DFT results

At the AM05 level, tetragonal AgAsCdS4 (I-4, No. 82) (remark: doubtful) shows a reciprocal of the direction-averaged inverse hole effective mass of 0.525 m₀.